{"formula": "surface reaction CHCCHCHCHCC_ads → CCCHCHCHCC_ads + H_ads on single-crystal Rh(100)", "xc": "RPBE//rev-vdW-DF2", "remark": "not checked against measurements", "ΔE of reaction with adsorbates at infinite separation [eV]": 0.34}
{"formula": "elementary step SiCl2F2* → SiCl2F* + F* at the Co/Si-terminated (110) surface of CoSi2", "xc": "r²SCAN+rVV10//rev-vdW-DF2", "remark": "not checked against measurements", "ΔE of reaction with adsorbates at infinite separation [eV]": -0.58}